First-principles data

Within r2SCAN, NbIrZn in Cmcm, orthorhombic is found to have a number of electrons in occupied 4d states per Nb atom of 4.3, a mean energy of the filled niobium 4d states measured from the Fermi level of -3.04 eV, a number of electrons in occupied 5d states per Ir atom of 8.0, a mean energy of the filled iridium 5d states measured from the Fermi level of -3.62 eV, a number of electrons in occupied 3d states per Zn atom of 9.9 and a mean energy of the filled zinc 3d states measured from the Fermi level of -7.68 eV.